Computed values

HSE06 on r²SCAN geometries predicts that an In atom (bonded to 5 O at 2.09 to 2.31 Å) in amorphous InGaZnO₄ quenched at 3 K/ps (defect-free, quenched sample 5) (remark: such values missed their lab check, which had only other elements; a learned potential made the glass) has a QCC C_Q for In-115 of -151 MHz.